## gaseous Ru(C11H19Si)2 (C11H19Si has SMILES CC(C)(C)[Si](C)(C)[c-]1cccc1), from the crystal with space group Pbcn, 4 formula units per primitive cell, hypothetical packing copied from the Fe analogue
rev-vdW-DF2 results
dipole moment μ: 0.23 D
average ruthenium–carbon bond length: 2.185 angstrom

## an isolated pair of neutral Sr and Hg atoms, lowest electronic state found, positive if the Hg end is positive
scalar-relativistic r2SCAN results
electric dipole moment at an internuclear distance of 2.4 Å: -2.55 D
electric dipole moment at an internuclear distance of 2.6 Å: 1.74 D
electric dipole moment at an internuclear distance of 2.8 Å: 1.32 D
electric dipole moment at an internuclear distance of 3 Å: 0.96 D
electric dipole moment at an internuclear distance of 3.25 Å: 0.57 D
electric dipole moment at an internuclear distance of 3.5 Å: 0.25 D

## pair of neutral Sr and Lu atoms in vacuum, lowest electronic state located, positive if the negative end points away from Lu
scalar-relativistic r2SCAN results
electric dipole moment at an internuclear distance of 2.4 Å: -2.94 D
electric dipole moment at an internuclear distance of 2.6 Å: -1.63 D
electric dipole moment at an internuclear distance of 2.8 Å: -1.26 D
electric dipole moment at an internuclear distance of 3 Å: -1.35 D

## gaseous WSCl, name: chlorosulfidotungsten
ωB97M-V without VV10//ωB97X-D3(BJ) results
μ: 1.39 D